We ran HSE03 on Ge3Si3N8 (C2) (+0.8% uniaxial strain along [001]) and found that its calculated lowest direct bandgap is 4.361 eV.
We ran PET-MAD-S 1.6 (machine-learned potential) on GeHgSTe (#123) and found that its minimum optical phonon frequency ω_min at the Γ point (imaginary modes negative) is -216.0 cm^-1.
When SrSn3O4 (#8) (in the unit cell of CdSn3O4) is calculated with HSE06@PBE, the calculated lowest direct bandgap is 1.608 eV.
We ran HSE06@PBE on SnHf3O8 (#156) (ε_biax = -2% in the (10-10) plane) and found that its calculated lowest direct bandgap is 5.556 eV.
When Ru5Co (#164) ((0001)-plane biaxial strain: +3%, cell clamped out of plane) is calculated with PBE, the mean density of states in a window of roughly ±0.4 eV centred on E_F is 1.053 states/eV per atom, the spin polarisation in the vicinity of the Fermi level is -8.17 %, the maximum spin magnetic moment on a single atom is 1.366 μ_B, the energy difference ΔE with respect to the unstrained lattice is 46.54 meV per atom and the half-trace of the in-plane stress tensor (compression negative) is 17.37 GPa.
When Cd2PbSnS4 (#65) is calculated with PBEsol, the V/N is 22.1 Å3/atom.
When ordered In0.625Ga0.375Te (#5) (ε_biax = +1.6% in the (100) plane) is calculated with PBEsol, the a is 11.48 Å, the b-axis length is 7.072 Å, the lattice parameter c is 11.85 Å, the ρ_calc is 6.226 g/cm3, the average nearest-neighbor distance ⟨d_NN⟩ is 2.811 Å and the minimum first-shell coordination distance d_min of In is 2.811 Å.
When Pb2BiTaO6 (#123) is calculated with LDA, the ρ_calc is 10.21 g/cm3, the average nearest-neighbor distance ⟨d_NN⟩ is 2.210 Å, the a is 4.176 Å, the lattice parameter c is 8.397 Å and the ⟨d_NN⟩ (Pb site, 12-fold coordination) is 2.960 Å.
We ran HSE06@PBE on WO2 (P63/mmc) and found that its calculated lowest direct bandgap is 2.261 eV.
We ran vdW-DF2 on Ba3TiO5 (#140) (remark: doubtful) and found that its reciprocal of the direction-averaged inverse hole effective mass is 1.400 m_0.
When ScIn2AlO6 (R3) is calculated with SevenNet-l3i5+D3(BJ) (machine-learned potential), the ΔH_f is -2.46 eV atom⁻¹.
We ran MACE-MPA-0 (machine-learned potential) on CuMn4FeS8 (#216) and found that its polycrystalline shear modulus in the Voigt-Reuss-Hill approximation is 40.39 GPa, its E_Hill is 100.7 GPa, its elastic constant C11 is 116.6 GPa, its elastic constant C12 is 41.19 GPa, its elastic constant C44 is 42.30 GPa and its Poisson's ratio from the Hill-averaged bulk and shear moduli is 0.247.
When YScGa2N4 (#166) is calculated with PBEsol, the V/N is 11.0 Å3/atom.
We ran RPBE on V2Co3Cu3 (#12) and found that its mean density of states in a window of roughly ±0.2 eV centred on E_F is 0.642 states/eV per atom.
When Ga5P2As3 (R3m) (+1.5% uniaxial strain along [11-20]) is calculated with PBEsol, the mean transverse normal strain is -0.346 %.
We ran PBE on ordered Cs0.5Rb0.5I4 (#7) and found that its minimum first-shell coordination distance d_min of I is 2.832 Å and its longest I–X distance (X = first-shell neighbor) is 3.288 Å.